Simulation summary

hexagonal FeMg6Ge2 (P-62m, No. 189) (-1.5% biaxial strain in the (11-20) plane) was studied in PBEsol+DMFT, where its largest lasting moment of a d shell in the paramagnet equals 1.372 μB, its largest instantaneous moment of a d shell equals 1.947 μB and its mass enhancement of the quasiparticles equals 3.224.